Compound  Space group  System  Theory  Remark  Total magnetic moment per atom [μB per atom]
Pt5Ni3  Cmm2  +1% biaxial strain in the (100) plane  DFT-LDA  -  0.40
CuZn3O4  C2/m  -  HSE06 hybrid DFT  -  0.12
CoRh  P3m1  on the lattice of CoFe  DFT (PBE)  -  0.76
VHfCN  P4/mmm, no. 123  +2% biaxial strain in the (001) plane  DFT (PBE)  doubtful  0.13
KMnBO3  P6_3/mmc, no. 194  -  r2SCAN meta-GGA  -  0.00
Ca2CdNiO6  P4/mmm, no. 123  on the lattice of Ca2CuNiO6  DFT (PBEsol)  -  0.06
MnInAl  Fmmm, no. 69  -  DFT (PBE)  -  0.61
Co2PtO4  Imma  -  HSE03  not the ground state  0.86
spinel magnesium chromite  -  -2.4% uniaxial strain along [111]  DFT (PBEsol)  not the ground state  0.86
WMoCo2Al4  Pmm2, no. 25  -  DFT (PBE)  not the ground state  0.14
CdCo2O3  P2_1/m, no. 11  -  r2SCAN meta-GGA  -  0.00
FeCoF4  Cmmm, no. 65  -2.4% uniaxial strain along [010], other dimensions held  HSE06 hybrid DFT  -  0.17
AgCr3F10  P63mc  -  PBE+U  -  0.64
Fe3NiB4  Pmn2_1, no. 31  +2.25% biaxial strain in the (100) plane  SCAN  -  0.66
GeCrTe3  -  sheet, +1.6% biaxial strain in its plane  DFT (PBEsol)  -  0.60
HFeSe2  Pnnm, no. 58  +4.5% biaxial strain in the (100) plane  r2SCAN+rVV10  -  0.25
NbCo  P-6m2, no. 187  -  DFT (PBEsol)  -  0.32
V3Ir5C2  P4/mbm, no. 127  -  DFT (PBE)  -  0.00
CaCu5-type lanthanum pentanickel  P6/mmm, no. 191  -  WC  doubtful: the smearing may have much effect on the result  0.11
CoAgCu2  P4/mmm, no. 123  at 5 GPa  r2SCAN+rVV10  -  0.45
HfFe6Ge6  P6/mmm, no. 191  -  DFT (PBEsol)  -  0.81
Sr2CeWS6  P4/mmm, no. 123  -  DFT (PBEsol)  doubtful  0.05
Co2PtNi2  R3m, no. 160  +2.4% biaxial strain in the (11-20) plane  DFT (PBEsol)  -  0.99
LiFeMnO4  Imma, no. 74  -  DFT (PBE)  -  0.84
Co7AuIn4  P-6m2  at 8 GPa  DFT (PBEsol)  -  0.72
vanadium monoselenide  Cmcm, no. 63  at 4 GPa  DFT (PBEsol)  -  0.00
CdFePBr  -  sheet  DFT (PBEsol)  not the ground state  0.76
Zr3CrN4  C2/m, no. 12  at 10 GPa  HSE06 hybrid DFT  -  0.00
Rb6TiCrO7  Pc, no. 7  -  PBE+U  -  0.13
Dy2CF2  P-3m1, no. 164  -  WC  -  2.00
Cr3S4-type tricobalt tetraselenide  -  -  DFT (PBE)  -  0.01
MnCo6Pt  P4/mmm, no. 123  +0.75% biaxial strain in the (100) plane  PBE+rVV10L  -  1.33